reaction CH3OH* → CH3* + OH* on Ru(10-15) precovered with 1.2 dmbd per nm², 1.69 nm² cell, dmbd: 2,3-dimethylbutadiene by r2SCAN+rVV10//rev-vdW-DF2 (remark: not checked against measurements) -> reaction energy for separately adsorbed reactants and products -1.65 eV
the reaction Al(CH3CH(CH2)CH3)(hfac)* → Al(hfac)* + CH3CH(CH2)CH3* on Al/Cu-terminated η2-CuAl(001) (axes b < c < a), hfac: hexafluoroacetylacetonate by r2SCAN+rVV10//rev-vdW-DF2 (remark: this method puts whole depositions too far uphill) -> reaction energy for separately adsorbed reactants and products 0.83 eV
SnF4(001), ligand transfer F* + BCl3 → Cl* + BFCl2, which hands Cl to a top Sn atom (originally bonded to 6 F; already with 2 Cl in place of as many F), 1.65 nm² cell by rev-vdW-DF2//r2SCAN+rVV10 (remark: not checked against measurements; a state may be metastable) -> E<sub>rxn</sub> for the most stable form of the surface found, isolated reactants to isolated products -0.42 eV
SiH<sub>3</sub>CH<sub>3</sub>* dissociation into SiH<sub>2</sub>CH<sub>3</sub>* and H* on the Si-terminated (112) surface of tetragonal MoSi<sub>2</sub> with 12.1 preadsorbed O atoms per nm², slab cell with a surface area of 1.24 nm² by optB88-vdW//rev-vdW-DF2 (remark: not checked against measurements; the surface itself rearranges; the layer has a lower arrangement that the search missed; may include a further rebuilding of the surface) -> reaction energy for separately adsorbed reactants and products 0.12 eV
carbon-bridged OSG (SiCOH) with bridging CH<sub>2</sub>:O = 1:3 (model Si<sub>32</sub>C<sub>16</sub>O<sub>48</sub>H<sub>32</sub>), reaction Si-C + HBr → Si-Br + H-C of one molecule with one Si-C bond, site selected for a low-lying product state, Si–C distance 1.87 Å, first shell of 2 O and 2 C for the attacked Si, 2 H and 2 Si for the leaving C, Si–C–neighbor angles 103°, 114°, 116° by r2SCAN+rVV10 (remark: this method missed its lab check on reaction energies; the glass is a bond-switching model) -> ΔE<sub>rxn</sub> (vs. free molecule + empty glass, negative = favourable) -1.13 eV
the reaction SiF3CH3* → SiF2CH3* + F* on Si-terminated ZrSi2(021) (axes c < a < b) by optB88-vdW//rev-vdW-DF2 (remark: not checked against measurements) -> reaction energy for separately adsorbed reactants and products -0.64 eV
the reaction CH3CH2C* → CH3CHC* + H* on Al-terminated Ni2Al3(10-11) by r2SCAN+rVV10//rev-vdW-DF2 (remark: not checked against measurements) -> reaction energy for separately adsorbed reactants and products 0.35 eV
dissociation of adsorbed RhO into adsorbed Rh and O on Rh(100) by rev-vdW-DF2 (remark: this method puts whole depositions too far uphill) -> reaction energy for separately adsorbed reactants and products -0.13 eV